Computed values

formula & symmetry & system & functional & change in total cell magnetisation on addition of one copper atom [μ_B] \\
\hline
Sc4In2O9 & No. 165 & Cu interstitial defect & r2SCAN & 0.00 \\
Co7Ni3 & Amm2 & interstitial Cu & r2SCAN & -0.15 \\